DFT results

Crystal & Symmetry & System & Method & Remark & Result \\
\hline
Be8AlSn7As16 & I-4 & (103) surface & DFT-r2SCAN & - & γ$_{surf}$ 0.9 J m-2 \\
cubic IrPSe & P2$_1$3 & (111) facet & DFT-r2SCAN & may be polar & γ$_{surf}$ 1.8 J m-2 \\
hexagonal Ir$_3$Si$_2$Th & P6/mmm & (10$\bar{1}$1) facet & r2SCAN+rVV10 & - & workfunction 4.3 eV \\
monoclinic Bi$_3$InS$_6$ & P2$_1$/m & - & optB86b-vdW & - & density 6.37 g/cm³; E$_{compound}$ − E$_{competing}$ phases 38 meV/atom \\
hexagonal Cl$_6$Nd$_3$O$_4$Ta & P6$_3$/m & - & r2SCAN+rVV10 & 4f levels left out & computed electronic band gap 4.2 eV \\
monoclinic F$_{40}$In$_7$Mg$_8$W & C2 & - & DFT-r2SCAN & - & enthalpy of formation -3.2 eV atom⁻¹ \\
Mg56Si7CN48 & F222 & - & DFT-r2SCAN & - & density 2.97 g/cm³; E$_{compound}$ − E$_{competing}$ phases 107 meV/atom; cohesive energy per atom 4.19 eV atom⁻¹ \\
monoclinic Ag$_2$CuNaTe$_2$ & C2/m & - & DFT-r2SCAN & - & shear modulus of elasticity 8 GPa; elastic modulus (E) 22 GPa \\
Sm$_{3}$SbO$_{3}$ & C2/m & - & the free ion's multiplets & - & effective magnetic moment of the free f ion at room temperature 1.6 μB \\
ZrVSi & P4/nmm & (001) surface & DFT-r2SCAN & - & workfunction 2.8 eV \\
B2 InRh & - & (210) facet & DFT-r2SCAN & - & workfunction 4.4 eV \\
SnTe5 & P-3m1 & (01-12) surface & r2SCAN+rVV10 & - & workfunction 4.9 eV \\